First-principles data

bare Ag(111) slab, surface Ag atom (bonded to 9 Ag, and to Cl and Mo of the adsorbate; level with the adsorbate-free surface's top heavy atom) beside the adsorbed product of the step MoCl5 → MoCl4* + Cl*, coverage 0.87 × 10¹⁴ cm⁻² by r²SCAN ΔSCF on r²SCAN+rVV10 geometries (remark: its lab check passed, but had no case like this; may be in another magnetic state; the product may have lower forms) => initial-state part of the Ag 3d5/2 shift (relative to the substrate's own line) -0.23 eV